DFT results

crystal; space group; theory; formation energy [eV/atom]
Ba2CuO2F; R-3m; DFT-r2SCAN; -2.58